{"compound": "monoclinic zirconium(IV) oxide", "space_group": "P21/c, No. 14", "system": "Sn_Zr defect, total spin moment of 1 μB in the +1 charge state and 0 μB in the 0 charge state", "method": "DD-r2SCAN", "remark": "such values missed their lab check", "ħΩ (charge +1, +1/0 configuration coordinate) [meV]": 32, "E(q = 0, Req of q = +1) − E(q = 0, Req of q = 0) [eV]": 1.31, "Huang–Rhys factor on the q = 0 potential energy surface, starting from the q = +1 structure": 33, "ħΩ (charge 0, +1/0 configuration coordinate) [meV]": 35, "emission bandwidth at 0 K for electron capture by a center of charge +1 [eV]": 0.57}
{"compound": "β-gallium sesquioxide", "system": "Ca_Ga-V_O complex, 4 O around the Ga site (mean 1.84 Å) and 3 Ga around the O site (mean 1.91 Å), M = 2 μ_B for charge +3, 1 μ_B for charge +2", "method": "r2SCAN meta-GGA", "remark": "one charge would lose its carrier to a band; such values missed their lab check", "ħΩ (charge +3, +3/+2 configuration coordinate) [meV]": 29, "E(q = +2, Req of q = +3) − E(q = +2, Req of q = +2) [eV]": 0.81, "Huang–Rhys factor on the q = +2 potential energy surface, starting from the q = +3 structure": 18, "ħΩ (charge +2, +3/+2 configuration coordinate) [meV]": 36, "emission bandwidth at 0 K for electron capture by a center of charge +3 [eV]": 0.43}
{"compound": "diamond-cubic germanium", "system": "Al_Ge-Al_Ge complex, total spin moment of 1 μB in the -1 charge state and 0 μB in the -2 charge state", "method": "DD-r2SCAN", "remark": "the pair isn't bound at some charges; such values missed their lab check", "ħΩ (charge -1, -1/-2 configuration coordinate) [meV]": 17, "E(q = -2, Req of q = -1) − E(q = -2, Req of q = -2) [eV]": 0.14, "Huang–Rhys factor on the q = -2 potential energy surface, starting from the q = -1 structure": 7.0, "ħΩ (charge -2, -1/-2 configuration coordinate) [meV]": 21, "emission bandwidth at 0 K for electron capture by a center of charge -1 [eV]": 0.13}
{"compound": "zincblende cadmium(II) telluride", "space_group": "F-43m, No. 216", "system": "Tc_Cd defect, total spin moment of 4 μB in the +1 charge state and 5 μB in the 0 charge state", "method": "HSE06 hybrid DFT", "remark": "the spin is unsure; such values missed their lab check", "ħΩ (charge +1, +1/0 configuration coordinate) [meV]": 7, "E(q = 0, Req of q = +1) − E(q = 0, Req of q = 0) [eV]": 0.33, "Huang–Rhys factor on the q = 0 potential energy surface, starting from the q = +1 structure": 40, "ħΩ (charge 0, +1/0 configuration coordinate) [meV]": 8, "emission bandwidth at 0 K for electron capture by a center of charge +1 [eV]": 0.13}
{"compound": "low quartz (silicon(IV) oxide)", "system": "V_Si-H_i complex, total spin moment of 2 μB in the +1 charge state and 1 μB in the 0 charge state", "method": "HSE06 hybrid DFT", "remark": "one vibration describes it poorly; such values missed their lab check", "ħΩ (charge +1, +1/0 configuration coordinate) [meV]": 54, "Huang–Rhys factor on the q = 0 potential energy surface, starting from the q = +1 structure": 66, "ħΩ (charge 0, +1/0 configuration coordinate) [meV]": 61, "emission bandwidth at 0 K for electron capture by a center of charge +1 [eV]": 0.52}
{"compound": "indium gallium zinc oxide (InGaZnO4)", "space_group": "P2/m, No. 10", "system": "Mg_Zn-N_O complex, cation-ordered model, O sublattice site surrounded by 2 Ga + 2 Zn at 1.99 Å on average, spin moment 2 μB at charge +3 and 1 μB at charge +2, higher-energy local minimum at charge +3", "method": "r2SCAN meta-GGA", "remark": "one charge is never the lowest (negative U); the pair isn't bound at some charges; one charge would lose its carrier to a band; such values missed their lab check", "ħΩ (charge +3, +3/+2 configuration coordinate) [meV]": 29, "E(q = +2, Req of q = +3) − E(q = +2, Req of q = +2) [eV]": 1.35, "Huang–Rhys factor on the q = +2 potential energy surface, starting from the q = +3 structure": 37, "ħΩ (charge +2, +3/+2 configuration coordinate) [meV]": 32}
{"compound": "hafnium(IV) silicate (HfSiO4)", "space_group": "I41/amd, No. 141", "system": "Co_Hf defect, total spin moment of 5 μB in the 0 charge state and 4 μB in the -1 charge state", "method": "r2SCAN meta-GGA", "remark": "such values missed their lab check", "ħΩ (charge 0, 0/-1 configuration coordinate) [meV]": 28, "E(q = -1, Req of q = 0) − E(q = -1, Req of q = -1) [eV]": 0.58, "Huang–Rhys factor on the q = -1 potential energy surface, starting from the q = 0 structure": 13, "ħΩ (charge -1, 0/-1 configuration coordinate) [meV]": 29}
{"compound": "zincblende gallium monoarsenide", "system": "C_As-V_Ga complex, spin magnetic moments of 1 and 2 μB in charge states -1 and -2, respectively, metastable in charge state -1", "method": "DD-r2SCAN", "remark": "may be a broken-symmetry spin state; the pair isn't bound at some charges; such values missed their lab check", "ħΩ (charge -1, -1/-2 configuration coordinate) [meV]": 10, "E(q = -2, Req of q = -1) − E(q = -2, Req of q = -2) [eV]": 0.18, "Huang–Rhys factor on the q = -2 potential energy surface, starting from the q = -1 structure": 14, "ħΩ (charge -2, -1/-2 configuration coordinate) [meV]": 12, "emission bandwidth at 0 K for electron capture by a center of charge -1 [eV]": 0.11}
{"compound": "Si2N2O", "space_group": "Cmc21", "system": "Sc on Si's site, net spin 1 μB at charge 0 and 0 μB at charge -1", "method": "HSE06 hybrid DFT", "remark": "such values missed their lab check", "ħΩ (charge 0, 0/-1 configuration coordinate) [meV]": 36, "E(q = -1, Req of q = 0) − E(q = -1, Req of q = -1) [eV]": 1.14, "Huang–Rhys factor on the q = -1 potential energy surface, starting from the q = 0 structure": 21, "ħΩ (charge -1, 0/-1 configuration coordinate) [meV]": 46, "emission bandwidth at 0 K for electron capture by a center of charge 0 [eV]": 0.63}
{"compound": "α-gallium mononitride", "system": "Al_Ga-P_N complex, total spin moment of 1 μB in the +1 charge state and 0 μB in the 0 charge state", "method": "r2SCAN meta-GGA", "remark": "the pair isn't bound at some charges; one charge would lose its carrier to a band; depends on the cell's size; such values missed their lab check", "ħΩ (charge +1, +1/0 configuration coordinate) [meV]": 28, "E(q = 0, Req of q = +1) − E(q = 0, Req of q = 0) [eV]": 0.25, "Huang–Rhys factor on the q = 0 potential energy surface, starting from the q = +1 structure": 4.1, "ħΩ (charge 0, +1/0 configuration coordinate) [meV]": 40, "emission bandwidth at 0 K for electron capture by a center of charge +1 [eV]": 0.32}
{"compound": "antiferrodistortive strontium titanium trioxide", "system": "V_Ti defect, spin magnetic moments of 1 and 0 μB in charge states -1 and -2, respectively, metastable in charge state -1", "method": "r2SCAN meta-GGA", "remark": "one charge is never the lowest (negative U); one charge would lose its carrier to a band; depends on the cell's size; may include a distortion of the host itself; such values missed their lab check", "ħΩ (charge -1, -1/-2 configuration coordinate) [meV]": 25, "E(q = -2, Req of q = -1) − E(q = -2, Req of q = -2) [eV]": 1.34, "Huang–Rhys factor on the q = -2 potential energy surface, starting from the q = -1 structure": 33, "ħΩ (charge -2, -1/-2 configuration coordinate) [meV]": 35, "emission bandwidth at 0 K for electron capture by a center of charge -1 [eV]": 0.64}
{"compound": "wurtzite AlN", "space_group": "P63mc", "system": "Si on Al's site next to a vacancy of Al, net spin 2 μB at charge +2 and 3 μB at charge +1, in a metastable form at charge +2", "method": "r2SCAN meta-GGA", "remark": "may be a broken-symmetry spin state; the spin is unsure; the pair isn't bound at some charges; one charge would lose its carrier to a band; such values missed their lab check", "ħΩ (charge +2, +2/+1 configuration coordinate) [meV]": 53, "E(q = +1, Req of q = +2) − E(q = +1, Req of q = +1) [eV]": 0.49, "Huang–Rhys factor on the q = +1 potential energy surface, starting from the q = +2 structure": 7.5, "ħΩ (charge +1, +2/+1 configuration coordinate) [meV]": 51, "emission bandwidth at 0 K for electron capture by a center of charge +2 [eV]": 0.43}
{"compound": "corundum (aluminum(III) oxide)", "system": "Na_Al defect, spin magnetic moments of 2 and 3 μB in charge states +2 and +1, respectively, metastable in charge state +1", "method": "HISS", "remark": "the spin is unsure; a lower electronic state was found; such values missed their lab check", "ħΩ (charge +2, +2/+1 configuration coordinate) [meV]": 87, "E(q = +1, Req of q = +2) − E(q = +1, Req of q = +1) [eV]": 5.41, "Huang–Rhys factor on the q = +1 potential energy surface, starting from the q = +2 structure": 99, "ħΩ (charge +1, +2/+1 configuration coordinate) [meV]": 53, "emission bandwidth at 0 K for electron capture by a center of charge +2 [eV]": 1.61}
{"compound": "hexagonal lanthanum sesquioxide", "space_group": "P-3m1, No. 164", "system": "Sr_La defect, total spin moment of 1 μB in the 0 charge state and 0 μB in the -1 charge state", "method": "DD-r2SCAN", "remark": "the same atoms are lower as another defect; such values missed their lab check", "ħΩ (charge 0, 0/-1 configuration coordinate) [meV]": 22, "E(q = -1, Req of q = 0) − E(q = -1, Req of q = -1) [eV]": 1.11, "Huang–Rhys factor on the q = -1 potential energy surface, starting from the q = 0 structure": 39, "ħΩ (charge -1, 0/-1 configuration coordinate) [meV]": 23, "emission bandwidth at 0 K for electron capture by a center of charge 0 [eV]": 0.46}
{"compound": "rutile titanium(IV) oxide", "system": "Ir_Ti defect, total spin moment of 2 μB in the +3 charge state and 3 μB in the +2 charge state", "method": "r2SCAN meta-GGA", "remark": "the spin is unsure; depends on the cell's size; such values missed their lab check", "ħΩ (charge +3, +3/+2 configuration coordinate) [meV]": 49, "E(q = +2, Req of q = +3) − E(q = +2, Req of q = +2) [eV]": 0.52, "Huang–Rhys factor on the q = +2 potential energy surface, starting from the q = +3 structure": 7.7, "ħΩ (charge +2, +3/+2 configuration coordinate) [meV]": 52, "emission bandwidth at 0 K for electron capture by a center of charge +3 [eV]": 0.46}
{"compound": "c-elemental silicon", "system": "Pt_i defect, total spin moment of 1 μB in the +1 charge state and 0 μB in the 0 charge state", "method": "HSE06 hybrid DFT", "remark": "such values missed their lab check", "ħΩ (charge +1, +1/0 configuration coordinate) [meV]": 25, "E(q = 0, Req of q = +1) − E(q = 0, Req of q = 0) [eV]": 0.11, "Huang–Rhys factor on the q = 0 potential energy surface, starting from the q = +1 structure": 4.4, "ħΩ (charge 0, +1/0 configuration coordinate) [meV]": 24, "emission bandwidth at 0 K for electron capture by a center of charge +1 [eV]": 0.13}